1. TiSi (Pnma, orthorhombic), off-center P on Ti's site: DFT-r2SCAN (remark: not checked against measurements) defect formation energy relative to the lowest-energy P site at the Ti-rich limit where a native defect becomes spontaneous 6.99 eV, defect formation energy relative to the lowest-energy P site at the Si-rich limit where a native defect becomes spontaneous 0.00 eV, relative formation energy of P (most stable site = 0) at chemical potentials midway between the two limits 3.48 eV
2. amorphous SiO2 capped with amorphous HfO2 (model no. 2), O atom (bonded to 4 Hf at 2.02 to 2.50 Å; 4.2 Å into the amorphous HfO2 from the interface) in a stack: PBEsol ΔSCF on HSE06 geometries (remark: atoms' shifts narrowly missed their lab check; one small model of the interface) O 1s chemical shift from the average binding energy in the bulk-like region of the amorphous HfO2 0.37 eV, initial-state ΔBE(O 1s) vs. mean line in the a-HfO2 interior 0.44 eV, ΔBE(O 1s) from final-state screening (vs. a-HfO2 interior average) -0.07 eV
3. amorphous InGaZnO4 (cooled at 270 K/ps), O atom (bonded to 2 In, 1 Ga and 1 Zn; 3.48 Å from the defect) at an O vacancy (charge 0; the missing O was bonded to 1 In and 2 Ga; nearest metals Ga at 1.4 Å, Ga at 1.5 Å, In at 2.3 Å, In at 3.3 Å and In at 3.7 Å): DFT-r2SCAN (remark: such values missed their lab check; a learned potential made the glass; includes a lasting rearrangement of the glass) ¹⁷O quadrupole coupling constant (C_Q) -2.49 MHz, η (EFG) 0.64
4. ZrCl4 adsorbed on bare β-Ga2O3(010), coverage 0.73 per nm², reacted: split into ZrCl3 (on Ga and O) and Cl (on Ga), 1 Zr-Cl bond opened: HSE06-D3//r2SCAN+rVV10 (remark: not checked against measurements; the surface is metastable, as it has a lower form; other products may be lower) E_ads for reactive adsorption from the gas phase (negative if exothermic) -4.71 eV
5. yttrium–lanthanum neutral-atom pair in isolation, lowest-energy electronic state found: scalar-relativistic r2SCAN highest occupied molecular orbital energy at a separation of 0.35 Å -4.84 eV, highest occupied molecular orbital energy at a separation of 0.4 Å -4.32 eV, highest occupied molecular orbital energy at a separation of 0.45 Å -4.34 eV, highest occupied molecular orbital energy at a separation of 0.5 Å -3.46 eV, highest occupied molecular orbital energy at a separation of 0.6 Å -2.91 eV, highest occupied molecular orbital energy at a separation of 0.7 Å -3.06 eV
6. clean Cu(111) surface, reaction [C2H5O]* + Hf(NEtMe)4 → NEtMe* + [C2H5O]Hf(NEtMe)3 (Hf(NEtMe)4 = tetrakis(ethylmethylamido)hafnium) at a full inhibitor layer of ethanol (bound by EtOH → C2H5O* + ½ H2; 4.7 per nm²), in-plane cell area 1.48 nm², pressure of the gas 10 Pa: transition-state theory on optB88-vdW//r2SCAN+rVV10 (remark: not checked against measurements; a surface atom is drawn up, over an unknown barrier; from a constrained structure, not a true saddle; with estimated vibrations) log10(r_net / s⁻¹) per site at 150 °C, competing reactions neglected -5.7, log10(r_net / s⁻¹) per site at 250 °C, competing reactions neglected -4.3, log10(r_net / s⁻¹) per site at 350 °C, competing reactions neglected -3.8
7. AlN(0001) (top-layer Al sites: 75% Al-OH, 25% Al-H2O), etch step *Al + *OH + HF(g) + H2O(g) → *Al-F + H2O(g) + H2O(g) (HF turning OH into H2O, with H2O as the proton's relay), A_cell = 1.00 nm²: HSE06-D3(BJ)//r2SCAN+rVV10 (remark: one edge is a state of the slab's back; the polar slab has an unscreened field; the surface is metastable, as it has a lower form) calculated electronic gap of the starting thin slab model, counting surface states 4.01 eV, slab HOMO energy vs. vacuum before the reaction step -7.56 eV, slab conduction band minimum (CBM) including surface states, relative to vacuum, before reaction -3.55 eV
8. wz-Al0.83Sc0.17N with a cation-site Y concentration of 8.33%, zero stress, single Al36Sc8Y4N48 SQS, homogeneous polarization switching via the nonpolar h-BN-like phase: r2SCAN+rVV10 volume per cation site (TS) 21.85 Å^3, c/a ratio in the transition-state geometry 1.271, calculated Eg (at the transition state) 2.22 eV
9. a-InGaZnO (In:Ga:Zn = 3:1:1), Ga atom (with a share of the trapped electrons; neighbours O at 1.92, 1.93 and 1.99 Å; nearest metal In at 2.96 Å; 1.58 Å from the defect) at an O vacancy (charge 0; the missing O was bonded to 2 In and 1 Ga; nearest metals Ga at 1.6 Å, In at 1.9 Å, In at 2.6 Å, In at 3.5 Å and In at 3.7 Å): HSE06 ΔSCF on r2SCAN geometries (remark: not checked against measurements; a learned potential made the glass; it may ionize in a larger cell) Ga 2p core-level binding energy shift relative to the Ga average in the defect-free film -0.47 eV
10. MoSi2 (I4/mmm, tetragonal), zinc substitutional on molybdenum (Zn_Mo), element-rich limits at μi = μi(pure element) or where a vacancy formation energy reaches zero, other compounds neglected: optB86b-vdW on r2SCAN geometries (remark: not checked against measurements; may not be converged with the cell's size) Zn impurity formation energy in the Mo-rich limit, referenced to bulk Zn 3.76 eV, Zn impurity formation energy in the Si-rich limit, referenced to bulk Zn 2.39 eV
11. bare Si(100), with buckled dimers (p(2×2)), one impact of a neutral 5 eV H atom, incident along the normal, aimed at a point 0.1 Å from the highest Si atom, on a line that passes 0.10 Å from Si at the top and 1.82 Å from Si 1.4 Å below the top, slab at 0 K, at the moment of the greatest force on the projectile: r2SCAN+rVV10 on r2SCAN geometries (remark: not checked against measurements; one trajectory, not a mean) PE vs. resting slab + distant projectile 4.73 eV
12. 4H polytype of SiC (P6₃mc) in which tin occupies 1.56% of the carbon sites (7.6×10²⁰ dopants per cm³), periodic supercell, dopant charge state q = 0, h site next to 4 Si, undoped r2SCAN cell parameters, site point group 3m, SOC not included: LAK on r2SCAN geometries (remark: not checked against measurements; another form is close in energy, and other methods may prefer it) shift of the valence band maximum on doping, referenced to the host atomic cores -0.140 eV, Bloch character retained by the valence band edge 80 %, Sn character of the VBM 1.7 %, change in CBM energy due to doping, with the host atom cores as reference -0.054 eV, fraction of spectral weight preserved at the conduction band edge 92 %, proportion of the CBM wavefunction residing on Sn 2.4 %
13. orthorhombic-phase (100) HfO2 on top of a-Al2O3, O atom (bonded to 3 Hf at 2.03 to 2.16 Å; 5.8 Å into the orthorhombic HfO2 from the interface) in a stack: HSE06 ΔSCF (remark: atoms' shifts narrowly missed their lab check; one small model of the interface) shift in oxygen 1s binding energy from the average for atoms inside the orthorhombic-phase HfO2 -0.20 eV
14. SiO2(101) surface in the α-cristobalite phase with a silanol number of 4.9 OH/nm² (single silanols), etch step (*O)3Si(CH3) + HF(g) + H2O(g) → (*O)2SiF(CH3) + *OH + H2O(g) (HF breaking the Si-O back bond, with H2O as the proton's relay), A_cell = 1.63 nm²: transition-state theory on rev-vdW-DF2//r2SCAN+rVV10 (remark: r2SCAN+rVV10 missed its lab check on barriers; the products lie above the transition state) log10(k/s⁻¹) for barrier crossing from the adsorbed state at 25 °C -16.8, log10(k/s⁻¹) for barrier crossing from the adsorbed state at 250 °C -4.2, log10(k/s⁻¹) for barrier crossing from the adsorbed state at 600 °C 2.5
15. a-InGaZnO (In:Ga:Zn = 2:2:1), In atom (with a share of the trapped electrons; neighbours O at 2.13, 2.22 and 2.32 Å; nearest metal In at 2.77 Å; 4.4 Å from the defect) at interstitial H (charge -1; as a hydroxyl; nearest metals In at 2.5 Å, In at 2.7 Å, Ga at 2.8 Å, In at 2.8 Å and In at 2.9 Å): HSE06 ΔSCF on r2SCAN geometries (remark: not checked against measurements; a learned potential made the glass; metals trap two of the electrons, and in HSE06 such forms are almost never as stable as charge +1; without the cell's charged background, about 0.2 eV higher per unit of positive charge) In 3d core-level binding energy shift relative to the In average in the defect-free film -0.04 eV
16. Zn substituting for Al at the Σ5 (310)[001] symmetric tilt grain boundary in CsCl-type NiAl, substituting for Al 1.3 Å from the boundary plane, one solute atom per 0.78 nm²: DFT-r2SCAN (remark: not checked against measurements) ΔE_seg from a substitutional site in bulk NiAl (negative = attractive) -0.33 eV
17. (111)-oriented CoSi2 with a bare surface ending in the atomic planes Si, Co, Si, surface Co atom (bonded to 7 Si, and to Al of the adsorbate; 0.6 Å below the adsorbate-free surface's top heavy atom) beside intact adsorbed AlCl3, at a coverage of 0.91/nm²: r2SCAN ΔSCF on r2SCAN+rVV10 geometries (remark: its lab check passed, but had no case like this; its calibration, in a metal, may not carry over) EB(Co 2p3/2) (EF = 0, calibrated to one experimental line) 778.74 eV
18. the reaction SiHOC(CH3)(CHC(CH3)(O))* → SiOC(CH3)(CHC(CH3)(O))* + H* on Ni/Si-terminated NiSi(111): rev-vdW-DF2 (remark: this method missed its lab check; the saddle has no imaginary mode on a rigid slab; the saddle is mainly another motion than the bond's breaking) forward barrier Ea,fwd, referenced to the adsorbed reactant 0.51 eV
19. Zn2SnO4 (P4122, tetragonal), silver substitutional on tin (Ag_Sn): DD-RSH-CAM r_min(Ag–O), charge state q = -2 2.12 angstrom, Δr(Ag) from the lattice site, q = -2 0.04 angstrom, r_min(Ag–O), charge state q = -3 2.31 angstrom, Δr(Ag) from the lattice site, q = -3 0.18 angstrom
20. a-Si3N4 with an areal density of 4.3 per nm² for NH2 and 4.3 per nm² for NH, reaction N-H* + HfCp2Me2 → N-Hf(C5H5)2Me* + CH4 (HfCp2Me2 = bis(cyclopentadienyl)dimethylhafnium) at a full inhibitor layer of acetic acid (bound by AcOH + NH2* → C2H3O2* + NH3; 4.3 per nm²), in-plane cell area 1.16 nm², pressure of the gas 10 Pa: transition-state theory on optB88-vdW//r2SCAN+rVV10 (remark: not checked against measurements; from a constrained structure, not a true saddle; its edge-sharing tetrahedra may be unusually reactive; one patch of a glass that a learned potential made; the slab has a lower form; with estimated vibrations) log10(r_net / s⁻¹) per site at 150 °C, competing reactions neglected -13.6, log10(r_net / s⁻¹) per site at 250 °C, competing reactions neglected -11.6, log10(r_net / s⁻¹) per site at 350 °C, competing reactions neglected -10.2
21. amorphous Al2O3 with 7.2 OH per nm², O atom (bonded to C, and to Al of the surface) of intact adsorbed acetic acid, coverage 0.90 per nm²: r2SCAN ΔSCF on r2SCAN+rVV10 geometries (remark: not checked against measurements; one small patch, and a learned potential made the glass; the surface is metastable, as it has a lower form) O 1s core-electron binding energy shift (ΔCEBE) relative to O bound to C in an isolated AcOH molecule -0.04 eV, ΔBE_initial(O 1s) vs. O bonded to C in AcOH(g) 1.06 eV, final-state component ΔE_final of the O 1s shift from O bonded to C in AcOH gas -1.10 eV
22. 4-atom Ru nanocluster on a single-layer 1T-HfS2 nanosheet, energetically preferred flat adsorption geometry: r2SCAN+rVV10 (remark: the flat form isn't level) shortest Ru-Ru distance in the cluster 2.40 angstrom, d_min(S_surf) 2.30 angstrom, overall charge state of the cluster from Bader charge analysis 0.34 e, Hirshfeld-partitioned net spin moment on the supported cluster 3.3 Bohr magnetons, E_adh (vs. isolated cluster at its as-adsorbed geometry, positive if bound) 11.18 eV
23. the aqueous cleavage of the Si-C bond of Si(OH)3-CH2SiH3 (a cluster model of SiC or SiCO) by water, 1 further explicit water, in pure water, direct path with no adduct: ωB97M-V/SMD//B3LYP-D4 (remark: this method missed its lab check; the change with temperature is unreliable) largest free energy barrier at 80 °C measured from the reactants or any preceding minimum 203.7 kJ/mol, log10 of the per-bond transition state theory rate in s⁻¹ at 80 °C in pure H2O -17.3, largest free energy barrier at 160 °C measured from the reactants or any preceding minimum 215.3 kJ/mol, log10 of the per-bond transition state theory rate in s⁻¹ at 160 °C in pure H2O -13.0
24. wurtzite Al0.67Sc0.33N with La on 8.33% of the cation sites, (0001) film at +1% biaxial strain, one quasi-random Al28Sc16La4N48 cell: HSE06 on r2SCAN+rVV10 geometries (remark: this method missed its lab check) calculated Eg (counting any defect levels) 3.76 eV
25. Ruddlesden-Popper phase Sr2TiO4 with 1 Ca substituted for Sr in a cell of 4 formula units, stress-free, space group Cm, the ideal Ruddlesden-Popper cell's axes a ≤ b: DFT (LDA) (remark: not checked against measurements; includes local shifts around the defects) average a-axis polar displacement of titanium atoms 0.000 angstrom, average polar displacement of Ti along b 0.024 angstrom, polar displacement parallel to c averaged over titanium sites 0.005 angstrom
26. gas-phase dissociative ionization e⁻ + PbMe4 → PbMe3 + CH3⁺ + 2 e⁻: ωB97M-V//ωB97X-D3(BJ) (remark: not checked against measurements) thermochemical onset at 0 K 12.21 eV
27. CH3CHOH/Ru(0001) with 1.9 EtCp nm⁻² preadsorbed, slab cell with a surface area of 1.59 nm²: rev-vdW-DF2 shortest interfacial C–Ru bond, adsorbate C to surface Ru 2.14 angstrom, shortest interfacial H–Ru bond, adsorbate H to surface Ru 1.98 angstrom, shortest interfacial O–Ru bond, adsorbate O to surface Ru 2.26 angstrom, longest C–H bond in the adsorbed species 1.16 angstrom, C–C bond distance in the adsorbate 1.52 angstrom, C–O bond length in the adsorbate 1.49 angstrom
28. MoOCl4 adsorbed on the clean α-MoO3(010) surface, adsorbed without dissociation, 0.77/nm²: r2SCAN+rVV10 q_ads (Bader, net) 0.05 e, adsorption-induced vacuum level shift 0.26 eV
29. gas-phase reaction Sn(NEt2)4 → SnH(NEt2)3 + EtN=CHMe: r2SCAN-D4//PBE0-D3(BJ) (remark: not checked against measurements) enthalpy change of the reaction at 298 K 74.1 kJ/mol
30. Au (Fm-3m, cubic), free-standing 0.41 nm thick (100) film, 2-atomic-layer-thick film: DFT-r2SCAN relaxed interlayer distance between layers 1 and 2 from the top 2.013 angstrom
31. charge-compensated Nd-doped tetragonal ZrO2 (P42/nmc) with Nd on 12.5% of cation sites and vacancies on 3.12% of O sites, fully relaxed, single Zr28Nd4O62 SQS: DFT-HSE06 (remark: not checked against measurements; 4f levels left out) calculated Eg (counting any defect levels) 5.51 eV
32. clean Ge(100)-p(2×2) surface with asymmetric dimers, Hf atom (in C6H18HfN3; bonded to 3 N, and to 2 Ge of the surface) of the adsorbed product of the step Hf(NMe2)4 → Hf(NMe2)3* + NMe2*, at a coverage of 0.78/nm²: HSE06 ΔSCF on r2SCAN+rVV10 geometries (remark: not checked against measurements; the product may have lower forms; less sure, as electrons probably drifted into a level that the hole pulls down; less sure for a transition metal in a compound) Hf 4f7/2 core-level binding energy shift relative to hafnium bonded to 4 nitrogen atoms in gas-phase tetrakis(dimethylamido)hafnium 0.45 eV